Simulation summary

We ran DFT-r2SCAN on BaHo2Ni2O7 in C2/m (remark: 4f levels left out) and found that its theoretical gap between filled and empty bands at the mesh's k-points, which can be wider than the band gap (0 if under 0.1 eV) is 0.00 eV. When Ge4Sb2S7 in R-3m (-1% uniaxial strain along [1-100]) is calculated with DFT-HSE06, the theoretical smallest direct gap is 0.553 eV. When WSe3 (tungsten triselenide) in P-42_1m, no. 113 is calculated with rev-vdW-DF2, the volume is 29.9 Å³ per atom. We ran PBEsol+DMFT on NiCoFe2B4 in Amm2, no. 38 and found that its largest lasting moment of a d shell in the paramagnet is 0.545 μB, its largest instantaneous moment of a d shell is 1.764 μB and its mass enhancement of the quasiparticles is 1.939. We ran DFT-HSE06 on Ni2Cu4SiGeO10 in Cm, no. 8 (uniaxial strain ∥ [001]: +0.75%) and found that its theoretical band gap is 2.95 eV. When GaZnNb in P6_3/mmc, no. 194 is calculated with PET-OMat-S (machine-learned potential), the formation energy is -0.12 eV per atom. When Na2PbI4 in P2/m is calculated with DFT-r2SCAN, the volume is 39.1 Å³ per atom. We ran DFT-r2SCAN on Rh3Ti in Pm-3m, no. 221 ((110) plane strained biaxially by +3.6%) and found that its mean Fermi velocity is 3.865 10⁵ m/s, its energy relative to the unstrained cell is 51.57 meV/atom and its mean in-plane stress, positive in tension is 15.85 GPa. When NbTiSrNaO6 in F-43m, no. 216 is calculated with DFT-HSE06, the theoretical band gap is 3.16 eV. When AgSrBaP in F-43m, no. 216 is calculated with DFT-HSE06, the theoretical band gap is 0.52 eV. We ran DFT-r2SCAN on AlZn3La in I4mm, no. 107 (under 4 GPa) and found that its change in volume is -4.624 %. We ran PET-OMAD-S (machine-learned potential) on WN (tungsten mononitride) in P6_3mc, no. 186 ((0001) plane strained biaxially by +1.6%) and found that its energy relative to the unstrained cell is 8.003 meV/atom and its mean in-plane stress, positive in tension is 7.466 GPa. We ran DFT-r2SCAN on BiAlRbH in R3m, no. 160 and found that its volume is 29.1 Å³ per atom. We ran optB88-vdW on SnMgCu2S3Se in Cc, no. 9 (remark: doubtful: the average over energy may be far from the value at the Fermi level itself, and can even change the other way) and found that its density of states within about 0.4 eV of the Fermi level is 0.284 states/eV per atom. We ran RPA@r²SCAN on CuAl in R-3m and found that its formation energy is -0.10 eV per atom. Experimentally, CuAl (η2, C2/m) has a formation enthalpy of -39.9 kJ/mol. We ran DFT-r2SCAN on Pb2Co in C2/m, no. 12 (remark: doubtful) and found that its formation energy is 0.31 eV per atom. We ran SevenNet-0 (machine-learned potential) on Ag8Hf in I4/mmm, no. 139 and found that its formation energy is 0.02 eV per atom. We ran DFT-HSE06 on Na2CsP in R-3m, no. 166 and found that its volume is 32.6 Å³ per atom. We ran DSH on CaB2O4 (calcium metaborate) in Cccm, no. 66 and found that its theoretical smallest direct gap is 9.549 eV. We ran vdW-DF2 on Ag7Mo in I4/mmm, no. 139 (remark: not the ground state) and found that its net magnetic moment is 0.00 μB per atom. We ran DFT-PBEsol on Sm4SbSe3 in I4/mmm and found that its volume is 27.8 Å³ per atom. When GeSi5C6 in P-4m2, no. 115 is calculated with PET-MAD-S 1.6 (machine-learned potential), the bulk modulus is 202 GPa. When Ge2Bi2S5 in P-3m1, no. 164 ((0001) plane strained biaxially by +2.4%) is calculated with r²SCANh, the theoretical smallest direct gap is 1.147 eV and the median energy of the optical transitions is 3.336 eV. When Sn4SiGe3 in R3m, no. 160 (uniaxial strain ∥ [0001]: +1.5%) is calculated with DFT-r2SCAN, the mean transverse strain is -0.307 %.